Formula & Symmetry & System & Method & Remark & Result \\
\hline
baddeleyite (zirconium oxide) & - & Au dopant on a Zr site, spin-1/2 center with charge 0 and roughly C1 symmetry & PBEsol on HSE06 geometries & this charge is never the stable one & total spin population on the Au atoms 0.02 electrons; total spin population on the O atoms 1.01 electrons; total spin population on the Zr atoms -0.03 electrons \\
germanium (Ge) & - & substitutional Au, measured cell parameters, net charge -2, electron spin 1/2, defect symmetry close to Cs & r²SCAN on HSE06 geometries & sensitive to the k-mesh & total spin population on the Au atoms 0.16 electrons; total spin population on the Ge atoms 0.84 electrons \\
gallium(III) phosphide (GaP) & - & Au dopant on a Ga site, net charge -1, electron spin 1/2, roughly Cs local symmetry & DD-PBE0 on HSE06 geometries & - & total spin population on the Au atoms 0.21 electrons; total spin population on the Ga atoms 0.11 electrons; total spin population on the P atoms 0.68 electrons \\
4H-SiC & P63mc & Au on Si's site, 4H polytype, charge -1, spin 1, on the hexagonal site of Si, about Cs symmetry & r²SCAN on HSE06 geometries & the ground state is unsure & total spin population on the Au atoms 0.44 electrons; total spin population on the C atoms 1.39 electrons; total spin population on the Si atoms 0.17 electrons \\